Calculated properties

* Si, As-Te pair (AsSi–TeSi), charge +1, atom: Te with 3 Si at 2.59 Å, part of the defect: r2SCAN ΔSCF (remark: such values missed their lab check, which had only other elements; one k-point can split like atoms by about 0.3 eV) Te 3d core-level binding energy shift relative to substitutional Te on the Si site in charge state +2 -1.00 eV, initial-state component of the Te 3d XPS chemical shift, referenced to tellurium substituting for silicon in the +2 charge state -1.10 eV, final-state screening term in ΔEB(Te 3d) relative to Te_Si(q = +2) 0.10 eV